Calculated properties

HSE06, with r²SCAN's spin-orbit correction gives Zn2SiTe4 (I-4) (light: 520, lifetime: 1, gap: HSE06, bands: semilocal) a calculated energy gap of the cell's light-absorbing material of 1.35 eV.